[DFT (PBEsol)] MgPSe₃, two-dimensional structure: calculated widest gap in the density of states around EF = 1.991 eV, calculated HOMO-LUMO energy gap ΔEHL = 1.991 eV
[DFT (PBEsol)] Bi₂Sr₂O₅ (P2₁/c, #14), neutral O monovacancy (site 2 of 3), cell size N_atoms = 36: calculated widest gap in the density of states around EF = 1.325 eV, calculated HOMO-LUMO energy gap ΔEHL = 1.325 eV